Calculated properties

Compound; Symmetry; Theory; Result
Co₆Zn₄MgO₁₆; Cm; r2SCAN+U shifted to the HSE06 gap; "long-wavelength refractive index 2.60; high-frequency dielectric constant 6.79; n at 589 nm 3.11; birefringence Δn at long wavelengths 0.274; Δn at 589 nm 0.441; E_onset (direct absorption, α = 1/μm) 1.75 eV"
HfSm₂S₅; Pnma; r2SCAN shifted to the HSE06 gap; "long-wavelength refractive index 2.77; high-frequency dielectric constant 7.68; n at 589 nm 3.00; birefringence Δn at long wavelengths 0.063; Δn at 589 nm 0.091; E_onset (direct absorption, α = 1/μm) 2.47 eV"
SnSr₂S₃; C2/c; r2SCAN+rVV10 shifted to the HSE06 gap; "long-wavelength refractive index 2.53; high-frequency dielectric constant 6.42; n at 589 nm 2.82; birefringence Δn at long wavelengths 0.141; Δn at 589 nm 0.398; E_onset (direct absorption, α = 1/μm) 2.65 eV"
C₁₀H₁₃ClN₂O₄S; C2/m; r2SCAN+rVV10 shifted to the HSE06 gap; "long-wavelength refractive index 1.71; high-frequency dielectric constant 2.92; n at 589 nm 1.75; birefringence Δn at long wavelengths 0.309; Δn at 589 nm 0.354; Abbe's number 24"
CsNa2BiCl6; R3; r2SCAN+rVV10 shifted to the HSE06 gap; "long-wavelength refractive index 1.79; high-frequency dielectric constant 3.22; n at 589 nm 1.84; birefringence Δn at long wavelengths 0.008; Δn at 589 nm 0.010; Abbe's number 24"
Np₃BiRb₄S₈; R3̄m; r2SCAN+rVV10 shifted to the HSE06 gap; "long-wavelength refractive index 2.42; high-frequency dielectric constant 5.85; n at 589 nm 2.42; birefringence Δn at long wavelengths 0.328; Δn at 589 nm 0.117; E_onset (direct absorption, α = 1/μm) 1.65 eV"
CsKTl2Cl4; P2/m; r2SCAN+rVV10 shifted to the HSE06 gap; "long-wavelength refractive index 1.80; high-frequency dielectric constant 3.24; n at 589 nm 1.84; birefringence Δn at long wavelengths 0.006; Δn at 589 nm 0.007; Abbe's number 26"
TiInAg₃Te₄; P4̄3m; r2SCAN+rVV10 shifted to the HSE06 gap; "long-wavelength refractive index 3.06; high-frequency dielectric constant 9.37; n at 589 nm 4.35; E_onset (direct absorption, α = 1/μm) 1.90 eV; calculated blueshift of the absorption onset from the bandgap 0.05 eV; E_onset (direct absorption, α = 10/μm) 2.00 eV"
BaNH₁₁B₂; Pnma; r2SCAN shifted to the HSE06 gap; "long-wavelength refractive index 1.62; high-frequency dielectric constant 2.61; n at 589 nm 1.64; birefringence Δn at long wavelengths 0.003; Δn at 589 nm 0.004; Abbe's number 49"
Ni₃La₄O₈; I4/mmm; r2SCAN+U shifted to the HSE06 gap; "long-wavelength refractive index 2.46; high-frequency dielectric constant 6.06; n at 589 nm 1.75; birefringence Δn at long wavelengths 0.519; Δn at 589 nm 2.538; E_onset (direct absorption, α = 1/μm) 1.75 eV"
LiVMoO4Cl; P21/m; r2SCAN+U shifted to the HSE06 gap; "long-wavelength refractive index 2.19; high-frequency dielectric constant 4.81; n at 589 nm 2.92; birefringence Δn at long wavelengths 0.319; Δn at 589 nm 1.313; E_onset (direct absorption, α = 1/μm) 1.99 eV"
InCeSe₂; R3̄m; r2SCAN+rVV10 shifted to the HSE06 gap; "long-wavelength refractive index 2.76; high-frequency dielectric constant 7.60; n at 589 nm 3.06; birefringence Δn at long wavelengths 0.048; Δn at 589 nm 0.084; E_onset (direct absorption, α = 1/μm) 1.74 eV"